- TiWSe₄, atomically thin sheet: PBE work function 5.49 eV
- NbWS2Se2, sheet, +1.5% biaxial strain in its plane: r²SCAN+rVV10 (remark: doubtful) work function 5.95 eV